Crystal & Space group & Case & Functional & Result \\
\hline
BaRuO$_{3}$ (barium ruthenate) & P6$_{3}$mc, no. 186 & - & PBEsol & density of states within about 0.2 eV of the Fermi energy 0.675 states/eV per atom \\
GaSe$_{2}$Ta$_{2}$ & R-3m, no. 166 & +1.5% biaxial strain in the (0001) plane, other dimensions held & r2SCAN+D3(BJ) & density of states within about 0.2 eV of the Fermi energy 0.444 states/eV per atom; strain energy per atom 5.413 meV/atom; average of the two in-plane principal stresses (tension taken as positive) 2.858 GPa \\
PtAu & Pm-3m & - & r2SCAN & density of states within about 0.2 eV of the Fermi energy 0.759 states/eV per atom; ⟨v$_{F}$⟩ 4.497 10⁵ m/s \\
Au$_{2}$GaMg & Fm-3m, no. 225 & +0.8% biaxial strain in the (001) plane & r2SCAN+D4 & density of states within about 0.2 eV of the Fermi energy 0.267 states/eV per atom; ⟨v$_{F}$⟩ 11.87 10⁵ m/s \\
Co3Pt2 & P-3m1 & -0.75% biaxial strain in the (0001) plane & AM05 & density of states within about 0.2 eV of the Fermi energy 0.957 states/eV per atom; near-E$_{F}$ spin polarization -38.07 %; largest on-site spin moment 1.819 μB \\
CoCuIn & I4mm, no. 107 & at 8 GPa & HISS & density of states within about 0.2 eV of the Fermi energy 0.224 states/eV per atom; ⟨v$_{F}$⟩ 9.784 10⁵ m/s \\
Al$_{4}$CuMo$_{2}$Ni & Amm2, no. 38 & - & AM05 & density of states within about 0.2 eV of the Fermi energy 0.616 states/eV per atom \\
ScMn2Ga4 & I4/mmm & - & r2SCAN+rVV10 & density of states within about 0.2 eV of the Fermi energy 0.576 states/eV per atom; near-E$_{F}$ spin polarization -11.18 %; largest on-site spin moment 3.224 μB \\
Pt2CuZn & Cmmm & - & TM & density of states within about 0.2 eV of the Fermi energy 0.393 states/eV per atom; ⟨v$_{F}$⟩ 6.605 10⁵ m/s; energy per atom referenced to the I4/mmm structure 4.41 meV/atom \\
Pd$_{3}$Si$_{4}$Y$_{2}$Zn & P-4m2, no. 115 & +2% biaxial strain in the (001) plane, other dimensions held & HSE06 & density of states within about 0.2 eV of the Fermi energy 0.246 states/eV per atom; strain energy per atom 10.78 meV/atom; average of the two in-plane principal stresses (tension taken as positive) 4.881 GPa \\
Mn$_{2}$Pu & Fd-3m, no. 227 & - & optB86b-vdW & density of states within about 0.2 eV of the Fermi energy 2.834 states/eV per atom \\
PdPtNiGa & P4/nmm & - & HSE06 & density of states within about 0.2 eV of the Fermi energy 0.397 states/eV per atom \\
Co$_{2}$IrPd & P2$_{1}$/m, no. 11 & - & PBEsol & density of states within about 0.2 eV of the Fermi energy 1.214 states/eV per atom; near-E$_{F}$ spin polarization -19.37 %; largest on-site spin moment 1.844 μB \\
AlSbSe2Te & P3m1 & - & rev-vdW-DF2 & density of states within about 0.2 eV of the Fermi energy 0.048 states/eV per atom; polycrystalline shear modulus in the Voigt-Reuss-Hill approximation 18.44 GPa; Young's modulus (Voigt–Reuss–Hill average) 47.38 GPa; elastic stiffness constant C$_{11}$ 81.14 GPa; elastic stiffness constant C$_{12}$ 29.65 GPa; elastic stiffness constant C$_{13}$ 16.61 GPa \\
Co$_{8}$Fe & I4/mmm, no. 139 & - & r2SCAN & density of states within about 0.2 eV of the Fermi energy 0.685 states/eV per atom; near-E$_{F}$ spin polarization -64.28 %; largest on-site spin moment 2.812 μB \\
Cd$_{4}$Se$_{5}$Sn & I4/mmm, no. 139 & +1.5% uniaxial strain along [110] & r2SCAN+D3(BJ) & density of states within about 0.2 eV of the Fermi energy 0.118 states/eV per atom \\
NbZr2Te3SSe2 & Cm & - & rVV10 & density of states within about 0.2 eV of the Fermi energy 0.487 states/eV per atom; polycrystalline shear modulus in the Voigt-Reuss-Hill approximation 19.15 GPa; Young's modulus (Voigt–Reuss–Hill average) 48.03 GPa; Poisson's ratio from the Hill-averaged bulk and shear moduli 0.254 \\
AgAl$_{2}$Co & Fm-3m, no. 225 & at 10 GPa & SCAN & density of states within about 0.2 eV of the Fermi energy 0.535 states/eV per atom; ⟨v$_{F}$⟩ 5.487 10⁵ m/s \\
Al$_{3}$Cu$_{3}$Ru & R3m, no. 160 & +2% uniaxial strain along [11-20], other dimensions held & r2SCAN & density of states within about 0.2 eV of the Fermi energy 0.512 states/eV per atom; strain energy per atom 2.980 meV/atom; σ (uniaxial, tension positive) 3.650 GPa \\
AlNTi$_{2}$ & P6$_{3}$/mmc, no. 194 & +1.5% biaxial strain in the (11-20) plane & PBEsol & density of states within about 0.2 eV of the Fermi energy 0.476 states/eV per atom; strain energy per atom 5.965 meV/atom; average of the two in-plane principal stresses (tension taken as positive) 5.220 GPa \\
Al$_{5}$NiTiW & P2, no. 3 & +1.5% uniaxial strain along [010] & r2SCAN & density of states within about 0.2 eV of the Fermi energy 0.576 states/eV per atom; strain energy per atom 2.886 meV/atom; σ (uniaxial, tension positive) 4.232 GPa \\
TaSe$_{2}$ (tantalum diselenide) & Fmm2, no. 42 & +1% biaxial strain in the (010) plane & rVV10 & density of states within about 0.2 eV of the Fermi energy 0.873 states/eV per atom; ⟨v$_{F}$⟩ 2.455 10⁵ m/s; strain energy per atom 2.736 meV/atom; average of the two in-plane principal stresses (tension taken as positive) 1.847 GPa \\
In$_{2}$Mg$_{3}$Pt$_{2}$ & R-3m, no. 166 & on the lattice of Mg3Ni2In2 & r2SCAN & density of states within about 0.2 eV of the Fermi energy 0.262 states/eV per atom; polycrystalline shear modulus in the Voigt-Reuss-Hill approximation 37.44 GPa; Young's modulus (Voigt–Reuss–Hill average) 103.0 GPa; elastic stiffness constant C$_{11}$ 237.3 GPa; elastic stiffness constant C$_{12}$ 182.0 GPa; elastic stiffness constant C$_{13}$ 68.37 GPa \\
Co$_{3}$Ta$_{4}$ & P6/mmm, no. 191 & - & PBEsol+SOC & density of states within about 0.2 eV of the Fermi energy 0.976 states/eV per atom \\